Computed values

## CuLuSrSeS2 in Cmcm
r²SCAN shifted to the HSE06 gap results
refractive index at 589 nm (along a): 2.62
refractive index at 589 nm (along b): 2.53
refractive index at 589 nm (along c): 2.62

## UZnNaN3 in P2_1/m
r²SCAN results
theoretical least direct gap: 1.18 eV
theoretical band gap with spin-orbit coupling: 1.01 eV